r2SCAN meta-GGA gives tetragonal Ta₄Co₃Au₂ (I4/mmm, No. 139) an energy of formation of -0.1 eV per atom. r2SCAN meta-GGA gives monoclinic KTl₇U₂O₁₀ (Pm, No. 6) a volume of 20 Å³ per atom.